Calculations on HfZrGe2O8 (space group I-4) ((001) in-plane biaxial strain of +2%) with GGA-PBE yield an a of 4.999 Å, a c of 10.47 Å, a density of 6.894 g/cm^3, a mean NN distance of 1.873 Å, a minimum first-shell coordination distance d_min of Hf of 2.175 Å and a longest Hf–neighbour distance in the first coordination sphere of 2.262 Å. With GGA-PBE, we obtain for CsLuS2O8 (space group C2/m) ((100) in-plane biaxial strain of +1.5%) an a of 9.320 Å, a unit-cell parameter b of 5.498 Å, a c of 8.940 Å, a density of 3.625 g/cm^3, a mean NN distance of 1.695 Å and a minimum first-shell coordination distance d_min of Cs of 3.357 Å. Calculations on NbSn2S5Se (space group P3m1) with r2SCAN+D3(BJ) yield an a of 3.598 Å, a c of 17.84 Å, a density of 4.731 g/cm^3 and a mean NN distance of 2.552 Å. With GGA-PBEsol, we obtain for intermetallic PdAu (space group R-3m) an a of 2.832 Å, a c of 13.76 Å, a density of 15.81 g/cm^3, a mean NN distance of 2.817 Å, a minimum first-shell coordination distance d_min of Au of 2.817 Å and a longest Au–neighbour distance in the first coordination sphere of 2.832 Å. Calculations on Pb2HfTiO6 (lead hafnium titanium oxide) (space group P4mm) ((001) in-plane biaxial strain of +0.8%) with GGA-PBE yield an a of 4.061 Å, a c of 8.381 Å, a density of 8.851 g/cm^3, a mean NN distance of 2.087 Å, a minimum first-shell coordination distance d_min of O of 1.796 Å and a longest O–neighbour distance in the first coordination sphere of 2.066 Å. With GGA-PBEsol, we obtain for LaB12Pb (space group P4/mmm) (-1% biaxial strain in the (001) plane) an a of 4.119 Å, a c of 8.355 Å, a density of 5.575 g/cm^3, a mean NN distance of 1.856 Å, a minimum first-shell coordination distance d_min of La of 3.028 Å and a longest La–neighbour distance in the first coordination sphere of 3.033 Å. Calculations on GaAlSb2 (gallium aluminum antimonide) (space group P-4m2) ((001) in-plane biaxial strain of -1%) with GGA-PBE yield an a of 4.363 Å, a c of 6.262 Å, a density of 4.740 g/cm^3, a mean NN distance of 2.684 Å, a minimum first-shell coordination distance d_min of Al of 2.686 Å and a longest Al–neighbour distance in the first coordination sphere of 2.686 Å. Calculations on Ti2CSi (space group R-3m) ((10-10) in-plane biaxial strain of -0.75%) with GGA-PBEsol yield an a of 3.030 Å, a c of 19.14 Å, a density of 4.473 g/cm^3, a mean NN distance of 2.238 Å, a minimum first-shell coordination distance d_min of C of 2.092 Å and a longest C–neighbour distance in the first coordination sphere of 2.102 Å. Calculations on GeSiO4 (space group Cmmm) ((100) in-plane biaxial strain of +1%) with GGA-PBEsol yield an a of 6.041 Å, a unit-cell parameter b of 6.190 Å, a c of 2.813 Å, a density of 5.200 g/cm^3, a mean NN distance of 1.814 Å and a minimum first-shell coordination distance d_min of Si of 1.796 Å. With GGA-PBE, we obtain for V2TaMoP4 (vanadium tantalum molybdenum phosphide) (space group P-6m2) ((0001) in-plane biaxial strain of -3%) an a of 3.120 Å, a c of 26.18 Å, a density of 7.564 g/cm^3, a mean NN distance of 2.407 Å, a minimum first-shell coordination distance d_min of Mo of 2.446 Å and a longest Mo–neighbour distance in the first coordination sphere of 2.448 Å. Measurements on unstrained MgGeN2 (Pna21) find a density of 4.41 g/cm³ (X-ray density, X-ray powder diffraction). With GGA-PBEsol, we obtain for MgGeN2 (space group P3m1) ((0001) in-plane biaxial strain of +1%) an a of 3.241 Å, a c of 5.343 Å, a density of 4.268 g/cm^3, a mean NN distance of 1.883 Å, a minimum first-shell coordination distance d_min of Ge of 1.761 Å and a longest Ge–neighbour distance in the first coordination sphere of 1.761 Å. With GGA-PBEsol, we obtain for a two-dimensional structure of HfZrP2ICl an a of 7.517 Å, a unit-cell parameter b of 7.668 Å, a mean NN distance of 2.598 Å and a height difference Δz between the highest and lowest atoms of 3.666 Å. Calculations on GeSi3C3Sn (space group Pm) (under uniaxial strain of -0.75% in the [001] direction) with r²SCAN yield an a of 5.924 Å, a unit-cell parameter b of 3.375 Å, a c of 11.16 Å, a density of 4.637 g/cm^3, a mean NN distance of 1.978 Å and a minimum first-shell coordination distance d_min of Si of 1.863 Å. With GGA-PBEsol, we obtain for Cd5S2Se2Te (space group I-4m2) (-1.5% uniaxial strain along [001]) an a of 4.328 Å, a c of 29.58 Å, a density of 5.463 g/cm^3, a mean NN distance of 2.601 Å, a minimum first-shell coordination distance d_min of Se of 2.631 Å and a longest Se–neighbour distance in the first coordination sphere of 2.634 Å. With GGA-PBE, we obtain for Hf3ZrN4 (space group R-3m) (+3% biaxial strain in the (10-10) plane) an a of 3.190 Å, a c of 32.56 Å, a density of 11.57 g/cm^3, a mean NN distance of 2.263 Å, a minimum first-shell coordination distance d_min of Hf of 2.238 Å and a longest Hf–neighbour distance in the first coordination sphere of 2.320 Å. With GGA-PBE, we obtain for Ba2ZrSnO6 (barium zirconium tin oxide) (space group P4/mmm) (at 10 GPa) an a of 4.138 Å, a c of 8.212 Å, a density of 6.857 g/cm^3, a mean NN distance of 2.225 Å and a ⟨d⟩ from the Sn site to its 6 NNs of 2.058 Å.